formula & case & method & remark & A_iso(¹⁷⁷Hf) [MHz] & axial part (A∥ − A_iso)/2 of the ¹⁷⁷Hf hyperfine tensor [MHz] \\
\hline
monoclinic hafnium oxide & lutetium–tin complex (Lu_Hf–Sn_Hf), charge 0, spin 1/2, about C1 symmetry, nucleus: Hf with 7 O at 2.00 to 2.32 Å, 2.15 Å from the atom with the most spin & PBEsol on HSE06 geometries & the isotropic part lacks core polarization & -14.5 & 1.53 \\